Computed values

Formula  Space group  Method  Result
CdInSbTe  Pmn2_1  r2SCAN+rVV10  crystal density 5.70 g/cm^3; crystal binding energy relative to isolated atoms 2.65 eV/atom
Ca2ZrO4  Pbam  HSE06  total magnetic moment per atom 0.00 Bohr magnetons per atom